Task: estimate the MACE-MPA-0 (machine-learned potential) result for Ti2N (P-3m1, No. 164) (sheared by +1.2% between the [11-20] and [1-100] axes).
Answer: lowest optical phonon at the zone centre (negative if imaginary) 186.1 cm⁻¹

Q: What does TM give for Zr3WIn2C2 (P3m1, No. 156)?
A: The volume is 17 Å³/atom.